compound & space group & case & functional & calculated energy band gap [eV] \\
\hline
Ta2Nb4AsP5 & Cm & - & PBEsol+DMFT & 0.00 \\
TaWSe₂Te₂ & No. 156 & -1% (0001) biaxial strain & v2-sregTM & 0.00 \\
LuRhPt & No. 74 & - & HSE12s & 0.00 \\
V₂Sn₃S₇Se₃ & No. 156 & - & HSE06+D3(BJ) & 0.00 \\